DFT results

r2SCAN+rVV10 gives initially bare Ni(100), after adsorbing 1.0 N per nm² (0.96 nm² cell) (remark: its electronic state is in doubt) a number of broken back bonds in the cell of 0.0. r²SCAN gives Vac_Ga-H_i in monoclinic Ga2O3 (charge -2, at a 4-fold site of Ga, 4-fold site of Ga and a 4-fold site of Ga, C1 symmetry, local vibrational mode: the highest of 2, mainly a stretch of O-H) an anharmonic fundamental wavenumber (along this mode alone) of 3436 cm-1, an anharmonic first-overtone wavenumber of 6679 cm-1, an anharmonic fundamental wavenumber (with D in place of H) of 2538 cm-1, an anharmonic H/D wavenumber ratio of 1.354 and an anharmonic change of the wavenumber (from the harmonic one) of -5.1 %. r²SCAN gives the Σ31 (651)[-111] symmetric tilt grain boundary in fcc Ir (remark: not checked against measurements) a work of separation of 4.51 J/m². rev-vdW-DF2 predicts that HiPr-amd adsorbed on Al-terminated θ-CuAl2(001) (HiPr-amd: N,N'-diisopropylacetamidine) (remark: this method missed its lab check) has an adsorption energy (negative if bound) of -1.85 eV and a formation energy (against CH4(g), NH3(g) and H2(g)) of 4.84 eV. CCSD(T)//PBE0-D3(BJ) gives the gas-phase reaction ZnMe(NHMe) → ZnHMe + HN=CH2 (remark: not checked against measurements) an activation enthalpy at 298 K (one step) of 175.1 kJ/mol. PBE0-D3(BJ) predicts that gaseous HfCp(OtBu)3 has a shortest Hf-C distance (centre to ligand) of 2.533 Å, a longest Hf-C distance (centre to ligand) of 2.542 Å, a Hf-O distance (centre to ligand) of 1.919 Å, an intrinsic atomic orbital charge on the central Hf of 1.46 e and a Bader charge on the central Hf of 2.57 e. DD-PBE0 on HSE06 geometries predicts that Al_Si-Ge_Si in alpha-quartz SiO2 in P3221 (charge 0, spin 1/2, about C1 symmetry, nucleus: Si with 4 O at 1.59 to 1.62 Å, 3.5 Å from the atom with the most spin) (remark: HSE06, which gave the structure, may spread the hole too far; the isotropic part lacks core polarization) has an isotropic ²⁹Si hyperfine coupling a of 1.32 MHz and an axial ²⁹Si hyperfine coupling b (A∥ = a + 2b) of -0.33 MHz. B2GP-PLYP-D3(BJ)//ωB97X-D3(BJ) predicts that the gas-phase ion-pair formation e⁻ + Co(acac)2 → Co(acac)⁺ + acac⁻ + e⁻ (acac: acetylacetonato) (remark: not checked against measurements) has a thermochemical threshold energy at 0 K of 8.48 eV. r²SCAN predicts that layered hexagonal ZnO doped with 16.7 cat% Cd, held flat (zero external stress, random alloy modelled by one Zn40Cd8O48 SQS) (remark: not checked against measurements) has an energy relative to the wurtzite phase of 113.1 meV per formula unit. transition-state theory with Eckart tunneling on ωB97M-V//ωB97X-D3(BJ) predicts that the gas-phase reaction Hf(CH3O)3Cp + SiH(NH2)3 → HfH(CH3O)2Cp + Si(NH2)3(OCH3) (second reactant: a molecular model of a hydride on nitride; surface modeled: silicon nitride) (remark: not checked against measurements; another of the model's groups binds in the highest saddle, which may lie too low; overstated, as the saddle lies below the reactants) has a log10 of the rate constant in cm³ molecule⁻¹ s⁻¹ (100 °C, high-pressure limit) of -17.4, a log10 of the rate constant in cm³ molecule⁻¹ s⁻¹ (200 °C, high-pressure limit) of -17.4, a log10 of the rate constant in cm³ molecule⁻¹ s⁻¹ (300 °C, high-pressure limit) of -17.4 and a log10 of the rate constant in cm³ molecule⁻¹ s⁻¹ (400 °C, high-pressure limit) of -17.3. r2SCAN+rVV10 gives the reaction Si-O + HBr → Si-Br + H-O of one molecule with one Si-O bond in amorphous phase of Si2N2O (attack at the Si of one SiO1N3 unit, 1.64 Å bond taken as typical, leaving O shared by 2 Si with a bridging angle of 126°) (remark: this method missed its lab check on reaction energies; a learned potential made the glass; other bonds change too) a free energy of reaction (each gas at 1 bar, 25 °C) of 2.08 eV, a free energy of reaction (each gas at 1 bar, 400 °C) of 2.69 eV and a free energy of reaction (each gas at 1 bar, 900 °C) of 3.45 eV. r2SCAN+rVV10 gives a shorted parallel-plate capacitor made of (0001)-oriented WZ AlN and (101)-oriented, oxygen-terminated IrO2 electrodes (8 cation planes thick, rutile IrO2 strained to fit the film, single domain, polarized from bottom to top, with one N moved from the film's outermost layer into the electrode at the bottom interface, one per 50 Å², neutral cell, planes counted from the interface that the polarization points away from) (remark: not checked against measurements; an electrode reconstructed; the vacancy moved or changed its form; the defect is spread over several sites) a mean cation Bader charge in cation plane 7 of 2.40 e and a mean cation Bader charge in cation plane 8 of 2.38 e. r2SCAN with half a core hole gives an O atom (neighbours Ga at 1.84 Å (which has 4 O), Zn at 1.93 Å (4 O), Zn at 2.05 Å (4 O); 2.95 Å from the defect) at an O vacancy (charge 0; the missing O was bonded to 1 Ga and 3 Zn; nearest metals Zn at 1.7 Å, Zn at 1.8 Å, Ga at 1.8 Å, Zn at 2.6 Å and In at 3.4 Å) in amorphous InGaZnO4 (1 eV broadening, energy scale calibrated to ZnO's measured peak) (remark: such values missed their lab check; a learned potential made the glass) an onset of the O K-edge absorption (where the cross-section reaches 0.25 Mb) of 532.25 eV, a centroid of the O K-edge absorption (over 528 to 548 eV) of 538.60 eV, a peak energy of the O K-edge absorption (1st of 3 peaks) of 534.6 eV, a peak energy of the O K-edge absorption (2nd of 3 peaks) of 536.3 eV and a peak energy of the O K-edge absorption (3rd of 3 peaks) of 543.7 eV. HSE06 ΔSCF on r2SCAN+rVV10 geometries gives a C atom (bonded to O and 2 C; one of 2 alike) of intact adsorbed acetylacetone (enol) on fluorinated monoclinic HfO2(-111), with 18.3 F per nm² (coverage 0.76 per nm²) (remark: not checked against measurements; the surface is metastable, as it has a lower form; a bond of the surface opens) a core-level C 1s binding-energy shift (relative to C bonded to O and 2 C in gaseous Hacac, 1.25, 1.43 and 1.50 Å from its heavy neighbours) of 2.02 eV. GGA-PBEsol predicts that B4-type ZnO with 50% of its cation sites occupied by Mg, columnar dopant ordering along the c axis (no external stress, supercell composition Zn24Mg24O48) (remark: not checked against measurements) has an electromechanical coupling kt² of 13.8 %. GGA-PBEsol gives layered hexagonal (held flat) GaN with Zn on 8.33% of the cation sites and Ta on 4.17% of the cation sites (stress-free, one quasi-random Ga42Zn4Ta2N48 cell) (remark: not checked against measurements) a lattice constant a of 3.320 Å and a lattice constant c of 4.744 Å. r2SCAN-D4/SMD//B3LYP-D4 with no outer waters gives the aqueous conversion of [Cd(CH2N5)(H2O)5]⁺ (distorted octahedral, singlet, ligand bound by 1 ring N) to [Cd(CH2N5)(H2O)4]⁺ (square pyramidal, singlet, ligand bound by 1 ring N) (balanced by liquid water; ligand, in any protonation state: 5-aminotetrazolate) (remark: not checked against measurements) a standard Gibbs energy change at 25 °C of 10.5 kJ/mol. r2SCAN+rVV10 predicts that an unsupported 8-cation-layer ZrO2 (-101) slab cleaved from the monoclinic P21/c phase (surface oxygen replaced by fluorine (2 F per O), 1 O exchanged per side per 35 Å²) (remark: not checked against measurements) has a surface energy (mean of both faces, relative to the crystal and free HF and H2O at 0 K) of 0.4 J/m2, an energy relative to the bulk monoclinic (P21/c) phase and free HF and H2O at 0 K of 117.4 meV per cation, an energy change from the bare film (per O replaced by 2 F, taking up HF and giving off H2O, negative if favorable) of -2.714 eV, a magnitude of the difference between its faces' vacuum levels of 0.00 eV and a change in ionisation energy from the bare film (from the bulk band edge, mean of both faces) of 1.94 eV. r2SCAN on r2SCAN+rVV10 geometries gives a freestanding Hf0.5Zr0.5O2 membrane with (112) faces and 8 cation layers, derived from the tetragonal P42/nmc polymorph (indexed using lattice parameters 3.6, 3.6 and 5.2 Å, alternating planes of hafnium and zirconium, uptake of 1 HF per 37 Å² cell on each face) (remark: not checked against measurements; it may have no barrier to the lower form; rough, as the bare film leaves this phase; only metastable) an energy change from the bare film (per HF taken up, negative if favorable) of -2.472 eV. PBEsol on r2SCAN+rVV10 geometries predicts that perovskite-phase LaAlO3 (epitaxial (111) film, +2% in-plane biaxial strain, R-3c symmetry, axes apc ≤ bpc ≤ cpc) (remark: not checked against measurements) has a mean Born effective charge of O along a of -2.45 e, a mean Born effective charge of O along b of -2.45 e and a mean Born effective charge of O along c of -2.45 e. RPBE//rev-vdW-DF2 gives SiH3 adsorbed on Si-terminated NiSi2(111) precovered with 3.3 (EtCp) per nm² (1.54 nm² cell) (remark: the same calculation in rev-vdW-DF2 missed its lab check on clean surfaces; the layer has a lower arrangement that the search missed; the search may have missed a lower arrangement of the layer; the clean surface's cell may differ in width) a change in adsorption energy from the clean surface (positive if weaker) of 0.76 eV. r2SCAN+rVV10 predicts that the band of the rock of SiH3 bonded to Si (2 modes per cell) at the reacting site after the step Si2H6(g) → Si2H5* + H* (at the two atoms of one dimer (bare Si and bare Ge)) on otherwise H-covered Si(001)-2×1 (2.4 nm² cell) (remark: not checked against measurements; this method's intensities are noisy on Si and Ge, and weak ones by twofold or more; the product may have lower forms) has an infrared intensity (per cell, field normal to the surface) of 9.7 km/mol. PBEsol on rescaled r2SCAN geometries (VASP) predicts that Hf substituting for Si at the (0001) stacking fault, (4,1) in Zhdanov notation, in hexagonal SiC in P63mc (4H structure, Zhdanov indices listed towards the silicon face, 0 charge state, its cubic site in the unfaulted crystal taken as zero) (remark: not checked against measurements) has a site energy (0.3 Å from the fault's middle towards the cation face, in cubic stacking) of 0.165 eV, a site energy (2.2 Å from the fault's middle towards the anion face, in cubic stacking) of 0.173 eV and a site energy (4.7 Å from the fault's middle towards the anion face, in cubic stacking) of 0.009 eV. RPBE predicts that Fe at the Σ9 (114)[1-10] symmetric tilt grain boundary in bcc Mo (one solute atom per 0.84 nm²) (remark: the same calculation in r2SCAN missed its lab check) has a segregation energy from a substitutional site in bulk Mo (negative if bound) (most stable site) of -0.92 eV. r²SCAN gives Ti at an W site in a-W2C (arithmetic mean over sites) (remark: not checked against measurements; a learned potential made the glass; sites were chosen for an easy hop of the host's atom) a binding energy to a neighbouring W vacancy (positive if they attract) of -0.06 eV, a barrier to hop into a neighbouring W vacancy of 0.54 eV and an activation energy of the vacancy hop relative to W's own (barrier difference less binding) of -0.39 eV. r2SCAN+rVV10 predicts that HCl adsorbed on GaN(0001), Cl-terminated at θ = 3/4 with respect to top Ga (molecular adsorption, coverage 0.95 nm⁻²) (remark: the slab has an unscreened polarization field) has a net Bader charge on the adsorbate of -0.01 e and a vacuum level shift on adsorption of 0.32 eV. RPBE gives F at the (11-21)[1-100] symmetric tilt grain boundary in hcp Ru (one solute atom per 0.84 nm²) (remark: only its sign in r2SCAN was checked against measurements) a Rice-Wang change in the work of separation per solute atom (negative if embrittling) (solute at its most stable site on either fracture surface) of -4.54 eV. r²SCAN predicts that an In atom (with a share of the trapped electrons; neighbours O at 2.13, 2.18 and 2.34 Å; nearest metal Zn at 2.61 Å; 2.87 Å from the defect) at interstitial H (charge -1; as a hydroxyl; nearest metals In at 2.7 Å, In at 2.8 Å, In at 2.9 Å, Ga at 2.9 Å and Zn at 3.1 Å) in In-Ga-Zn oxide (amorphous, 3:1:1 metal atomic ratio) (remark: such values missed their lab check, which had only other elements; a learned potential made the glass; it may ionize in a larger cell; metals trap two of the electrons, and in HSE06 such forms are almost never as stable as charge +1; includes a lasting rearrangement of the glass) has a quadrupole coupling C_Q of ¹¹⁵In of 273 MHz and a field-gradient asymmetry η of 0.71. rev-vdW-DF2//r2SCAN+rVV10 gives the reaction La* + 3 F* + CH3CN(g) → La vacancy + LaF3(CH3CN)(g) at a top La atom (originally bonded to 9 F) on LaF3(0001) (1.33 nm² cell) (remark: not checked against measurements) an overall reaction energy per atom removed of 4.46 eV. ωB97M-V/SMD//B3LYP-D4 with no outer waters gives [VOF2(OH)(H2O)2] in water (six-coordinate, distorted octahedral, singlet spin state) a Wiberg bond order from V to F of 0.64, a Wiberg bond order from V to oxo of 2.11, a Wiberg bond order from V to hydroxide of 1.01, a lowest Wiberg bond order from V to water of 0.12 and a highest Wiberg bond order from V to water of 0.26. PBE0-D3(BJ)//ωB97X-D3(BJ) gives the gas-phase dissociative ionization e⁻ + dmamp → (CH3)2NCH2C(CH3)2⁺ (rearranged) + O + 2 e⁻ (parent molecule: 1-dimethylamino-2-methyl-2-propoxyl radical) (remark: not checked against measurements) a thermochemical threshold energy at 0 K of 9.44 eV. r2SCAN + Boltzmann transport with a constant mean free path gives monoclinic HfPdGe in P21/m (r2SCAN cell and atomic positions, with c > a > b) (remark: this method missed its lab check; so anisotropic that a polycrystal's value can lie far from the mean) an apparent carrier density from the size of the mean Hall coefficient at 295 K of 0.629 ×10²² cm⁻³ and a Hall mobility at 295 K per nm of mean free path of 1.91 cm²/(V s).